First-principles data

NaLiBi2O6 in R32 | AM05 (remark: doubtful: the cell and its end members may not have kept one structure) | energy of mixing from LiBiO3 and NaBiO3 in the R-3c structure 19.56 meV/atom